(001)-oriented m-HfO2 (P21/c) between two ruthenium (0001) electrodes shorted to each other, 8 cation planes thick, clamped to the polar phase's lattice, twofold axis a along the polar phase's long axis, hcp Ru strained to fit the film, abrupt single-domain model; PBEsol on r2SCAN+rVV10 geometries (remark: not checked against measurements; the electrode is strained by up to 6.4%); energy relative to the same capacitor with a polar film -39 meV per formula unit; part of the energy relative to the polar capacitor that comes from the two interfaces and the field 0.13 J/m²